Calculated properties

RPBE//r2SCAN+rVV10 gives the ligand transfer O* + CF4 → O-CF3* + F*, which hands F to a top Hf atom (originally bonded to 5 O) on bare amorphous HfO₂ surface (A = 1.19 nm² per surface cell) (remark: not checked against measurements; one patch of a glass that a learned potential made) an adsorption energy before reaction (negative if bound) of 0.27 eV, an E(product) − E(separated reactants) of -1.02 eV and an energy change of reaction from isolated reactants to product, best site found of -1.90 eV.
HSE06-D3(BJ)//r2SCAN+rVV10 with a CCSD(T) cluster correction predicts that the etch step (*Si)2(*SiCl)SiCl + Cl(g) → (*Si)2SiCl2 + *SiCl• (Cl• breaking the Si-Si dimer bond; biaxially strained by +2%) on silicon (100)-(2×1) with a single chlorine on each dimer atom (A = 1.23 nm² per surface cell) (remark: not checked against measurements; without the halogen atom's spin-orbit coupling) has an adsorption energy before reaction (negative if bound) of -0.07 eV and an E(product) − E(separated reactants) of -1.60 eV.
HSE06-D3(BJ)//r2SCAN+rVV10 gives the reaction O-H* + AlMe3 → O-AlMe2* + CH4 (first ligand exchange) on dried amorphous SiO2, with strained, exposed Si and 1.4 free OH per nm² (lateral cell area of 1.45 nm²) (remark: not checked against measurements; one patch of a glass that a learned potential made) an adsorption energy before reaction (negative if bound) of -1.07 eV, an energy of reaction between isolated reactants and isolated products of -2.31 eV, a reaction energy from separated reactants to adsorbed products, before desorption of -2.41 eV and a desorption energy of the volatile product of 0.11 eV.
RPBE//r2SCAN+rVV10 predicts that the etch step CHF3(g) → CHF2 (on 1 As) + F (on 1 In) (CHF3 breaking its C-F bond) on (110) face of InAs with no preadsorbed species (1.57 nm² slab model) (remark: not checked against measurements) has a reactant adsorption energy (negative if bound) of 0.11 eV and an E(product) − E(separated reactants) of 0.03 eV.